Calculated properties

Calculations on Si in #227 (in tension along [110], other stresses relaxed) with DFT-r2SCAN yield a stiffness of the softest long-wavelength acoustic wave (at 20% tensile strain) of 9.0 GPa.